DFT results

r2SCAN run on Al2LuY3O9 in P31m finished: average volume per atom = 12.6 Å^3/atom